{"compound": "Sr4SnSe5", "space_group": "I4, tetragonal", "method": "r²SCAN+rVV10", "rms displacement of Sr along c at 298 K [Å]": 0.102, "u_rms,⊥c(Sr, 298 K) [Å]": 0.102, "rms displacement of Sn along c at 298 K [Å]": 0.111, "u_rms,⊥c(Sn, 298 K) [Å]": 0.134, "rms displacement of Se along c at 298 K [Å]": 0.104, "u_rms,⊥c(Se, 298 K) [Å]": 0.104}
{"compound": "SrIn2Se4", "space_group": "Cccm, orthorhombic", "method": "r²SCAN+rVV10", "square root of the a-axis mean-square displacement of Sr at 298 K [Å]": 0.140, "√⟨u_b²⟩ of Sr at 298 K [Å]": 0.121, "rms displacement of Sr along c at 298 K [Å]": 0.112, "square root of the a-axis mean-square displacement of In at 298 K [Å]": 0.092, "√⟨u_b²⟩ of In at 298 K [Å]": 0.130, "rms displacement of In along c at 298 K [Å]": 0.130}